[rev-vdW-DF2//r2SCAN+rVV10] bare Ru(0001) surface, reaction HBpin → C6H12BO2* + H* (by C-H scission; HBpin = pinacolborane), slab cell with a surface area of 1.01 nm² (remark: r2SCAN+rVV10 missed its lab check on barriers; other bonds change too): transition-state energy relative to the separated reactants = -0.97 eV, largest step barrier relative to a minimum on the path = 0.57 eV
[r2SCAN-D4//ωB97X-D3(BJ)] gaseous iPrCp, name: isopropylcyclopentadienyl radical (remark: this method's mean absolute error is over its lab check's limit): AEA = 1.62 eV
[transition-state theory on HSE06-D3(BJ)//r2SCAN+rVV10] m-HfO2(-111) chlorinated to 9.2 Cl per nm², ligand transfer Cl* + Hhfac → hfac* + HCl, which hands hfac to a top Hf atom (originally bonded to 4 O and 3 Cl), A = 1.31 nm² per surface cell (remark: r2SCAN+rVV10 missed its lab check on barriers; a lower path may exist; includes the strain of a crowded layer; the saddle may be that of another motion): log10(rate/s⁻¹) per free site, from the gas at 1 Torr and 150 °C = -10.6, log10(rate/s⁻¹) per free site, from the gas at 1 Torr and 250 °C = -8.6, log10(rate/s⁻¹) per free site, from the gas at 1 Torr and 350 °C = -7.2, log10(k/s⁻¹) from the adsorbed state at 150 °C = -3.5, log10(k/s⁻¹) from the adsorbed state at 250 °C = -0.4, log10(k/s⁻¹) from the adsorbed state at 350 °C = 1.6
[DFT (r2SCAN)] amorphous InGaZnO4 of low density (5.53 g/cm³), Zn atom (bonded to 4 O; 2.76 Å from the defect) at interstitial H (charge -1; as a hydroxyl; nearest metals Ga at 2.6 Å, Ga at 2.7 Å, Zn at 2.8 Å, In at 2.9 Å and In at 3.0 Å) (remark: such values missed their lab check; a learned potential made the glass; metals trap two of the electrons, and in HSE06 such forms are almost never as stable as charge +1; includes a lasting rearrangement of the glass): ⁶⁷Zn quadrupole coupling C_Q (eQV_zz/h) = -24.8 MHz, EFG asymmetry parameter η = 0.51
[HISS] β-Si3N4, N vacancy (V_N), 3-fold Si-coordinated N site, mean distance 1.73 Å, total magnetic moment 1 μB for q = +2 and 0 μB for q = +1 (remark: one charge is never the lowest (negative U); such barriers missed their lab check, and real ones can be far lower): classical activation energy for hole capture at charge +1, from the CC diagram = 0.14 eV, E_b (Marcus), hole capture, q = +1 = 0.14 eV
[PBE0-D3(BJ)//ωB97X-D3(BJ)] reactant complex of the gas-phase oxidative addition Ru(dmbd)(CO)2 + H2O → RuH(dmbd)(OH)(CO)2, singlet; dmbd: 2,3-dimethylbutadiene (remark: not checked against measurements): enthalpy relative to the separated reactants at 298 K = -52.5 kJ/mol
[RPBE//rev-vdW-DF2] the reaction SiClCH3* → CH3* + SiCl* on Si-terminated tetragonal WSi2(112) (remark: the surface itself rearranges; a much lower path may exist): activation barrier relative to the adsorbed reactant = 1.32 eV
[ωB97M-V//ωB97X-D3(BJ)] gaseous Sb(NMe2)2, name: bis(dimethylamido)antimony (remark: not checked against measurements): ionization energy without geometry relaxation = 6.44 eV, adiabatic ionization potential = 6.06 eV, vertical electron affinity (VEA) = 0.62 eV, AEA = 1.13 eV, negative-ion vertical detachment energy = 1.36 eV
[PBEsol ΔSCF on HSE06 geometries] SiO2 on InGaZnO4 (both amorphous), Zn atom (bonded to 4 O at 1.86 to 2.17 Å; 4.3 Å from the defect's centre; 1.3 Å into the amorphous InGaZnO4 from the interface) at an O vacancy with added H (charge +3; 1.2 Å into the amorphous InGaZnO4 from the interface) in a stack (remark: atoms' shifts narrowly missed their lab check; one small model of the interface; includes a wider rearrangement of the stack; atoms move off their sites; the passivant doesn't stay bonded at the defect): Zn 2p core-level shift with respect to the mean binding energy in the interior of a-InGaZnO4 without the defect = 0.96 eV, initial-state part of ΔE_B(Zn 2p) w.r.t. the mean E_B of interior sites in amorphous InGaZnO4 with the defect absent = 1.00 eV, total minus initial-state Zn 2p BE shift, both measured from the mean line inside the amorphous InGaZnO4 with the defect absent = -0.04 eV
[r2SCAN-D4//ωB97X-D3(BJ)] gas-phase protolysis Rh(cod)Cp + HCOOH → Rh(HCOO)(cod) + CpH, cod: 1,5-cyclooctadiene (remark: the same calculation in ωB97M-V missed its lab check on transition metals' reaction enthalpies): H(products) − H(reactants) at 298 K = 61.4 kJ/mol
[PBEsol on rescaled r2SCAN geometries] tetragonal NbP (space group I4_1md), freestanding (112) thin film (t = 0.44 nm), thickness: 4 atomic layers, surfaces: nonequivalent, top termination: Nb, temperature: 300 K, current direction: [11-1] (remark: not checked against measurements; very sensitive to the Fermi level): ballistic conductance per unit width = 0.364 G₀/nm, ballistic Landauer conductance per cross-sectional area G/A = 0.0650 ×10¹⁵ S/m², ballistic conductance per unit area normalised by its bulk value = 1.69, conductivity normalised by its bulk value at the same constant τ = 1.11
[HSE06+rVV10 on r2SCAN+rVV10 geometries] Y single atom on pristine 1H-phase MoS2 monolayer, free-standing (remark: not checked against measurements): penetration barrier through the sheet from the landing site = 3.59 eV
[r2SCAN+rVV10//rev-vdW-DF2] Cu(CH3CH(CH3)NC(CH3)NC(CH3)CH3) on the Cu(111) surface (remark: the same calculation in rev-vdW-DF2 missed its lab check): reaction energy to form it from solid copper and gaseous CH4, NH3 and H2 = 7.65 eV
[r2SCAN+rVV10] W(110) with 25% of its top-layer atoms replaced by Ir (remark: the added element's arrangement is assumed): vacuum work function = 4.9 eV
[ωB97M-V/SMD//B3LYP-D4] Si(OH)3-NHSi(OH)3 in water, initial state, bond at the dash not yet attacked: Wiberg bond order (WBO) of the silicon–nitrogen bond to the leaving group = 0.77, IAO partial charge of the central Si = 1.92 e, IAO partial charge of the leaving nitrogen atom = -1.23 e, HOMO level = -10.229 eV, ε_LUMO (orbital may be diffuse) = 0.480 eV
[ωB97X-D3(BJ)] gaseous AcOnBu, name: butyl acetate: ZPVE = 4.802 eV